formula  symmetry  system  method  remark  result
Zn2HfSiO6  R3  -  r2SCAN  -  ΔH$_{f}$ -2.57 eV atom⁻¹
Ba3SrNb2O9  P-3m1  +2% uniaxial strain along [11-20]  rev-vdW-DF2  -  computed band gap 2.94 eV
HfNbMo2  Pm  -  r2SCAN  -  total EPC strength λ 0.681; electron mean free path at room temperature 4.525 nm
half-Heusler HfIrSb  -  -  PBEsol on HSE06 bands with spin–orbit coupling  -  directionally averaged electron mobility at room temperature 428.6 cm² V⁻¹ s⁻¹; direction-averaged hole drift mobility at room temperature 199.1 cm² V⁻¹ s⁻¹
SrMgPdGe$_{2}$  I-4m2  -  PET-MAD-S 1.6 (machine-learned potential)  -  V/N 20.9 Å^3/atom
Ca$_{6}$Se$_{3}$O$_{2}$  C2/m  (001) biaxial strain, ε = -1%  r2SCAN  without LO-TO splitting  maximum zone-center phonon frequency (no LO-TO splitting) 317 cm^-1
Sr$_{3}$Ca$_{3}$SnS$_{8}$  R-3m  -  r2SCAN  -  lowest Γ-point phonon frequency excluding acoustic modes (imaginary reported as negative) 73.42 cm^-1; direction-averaged optical dielectric constant 4.510; long-wavelength refractive index n$_{∞}$ averaged over polarisation directions 2.124
YPt$_{3}$Ge  P4mm  -  GAM  -  V/N 19.9 Å^3/atom
YZnNS  R-3m  -  PET-OMAD-S+D3(BJ) (machine-learned potential)  -  single-crystal elastic constant C44 9.67 GPa; Poisson's ratio (Voigt–Reuss–Hill average) 0.330
Co$_{2}$Si$_{3}$  P-3m1  -  revTPSS  -  mean density of states in a window of roughly ±0.2 eV centred on E$_{F}$ 0.307 states/eV per atom
Hg2GeSiAs4  I-42m  -  r2SCAN  without LO-TO splitting  maximum zone-center phonon frequency (no LO-TO splitting) 369 cm^-1
Sr$_{3}$Sc$_{4}$O$_{9}$  R-3  -  PBEsol  -  compression modulus 137 GPa